{"compound": "monoclinic Cu2Co2TeO6", "space_group": "C2/m", "method": "HSE06", "calculated band-gap energy [eV]": 1.88}
{"compound": "tetragonal TiZnGa2", "space_group": "P4/mmm", "method": "HSE06", "D(E) averaged from about 0.2 eV below to about 0.2 eV above EF [states/eV per atom]": 0.226, "⟨vF⟩ [10⁵ m/s]": 8.268, "polycrystalline shear modulus in the Voigt-Reuss-Hill approximation [GPa]": 75.32, "VRH Young's modulus [GPa]": 185.2, "second-order elastic constant C11 [GPa]": 219.6, "second-order elastic constant C12 [GPa]": 56.89}
{"compound": "Ru3Ni7", "space_group": "C2/m", "method": "MACE-MPA-0 (machine-learned potential)", "softest optical mode frequency at q = 0 (negative if unstable) [1/cm]": 99.88}
{"compound": "monoclinic Co3Pt2Cu", "space_group": "C2/m", "method": "SevenNet-0 (machine-learned potential)", "ΔEf [eV atom⁻¹]": -0.06}
{"compound": "monoclinic PbSnZnSe3", "space_group": "P21/m", "method": "HSE06", "average nearest-neighbor distance at the 4-coordinate Zn site [Å]": 2.504}
{"compound": "Ti2Fe", "space_group": "Fd-3m", "method": "PBEsol", "ρ [g/cm^3]": 5.932, "mean nearest-neighbor separation [Å]": 2.493, "length of lattice vector a [Å]": 11.07, "average nearest-neighbor distance at the 6-coordinate Fe site [Å]": 2.493, "lab value": "a = 11.305 Å (cubic)"}
{"compound": "rhombohedral Au3Cu2", "space_group": "R-3m", "method": "MACE-MPA-0 (machine-learned potential)", "incompressibility [GPa]": 129}
{"compound": "orthorhombic Hf2TiGe", "space_group": "Cmcm", "method": "WC", "D(E) averaged from about 0.2 eV below to about 0.2 eV above EF [states/eV per atom]": 0.818}